First-principles data

When HfO2: monoclinic HfO2 with 1 F, 3 O and 1 Si added, and 1 Hf removed, in charge state −1, structure c874a1 is calculated with r2SCAN, the energy from the start is 0.12 eV.

When Si: the Si(001) surface with 3 Ge and 2 H added, and 1 Si removed, structure 57e1c3 is calculated with PBEsol, the energy from the start is 0.68 eV.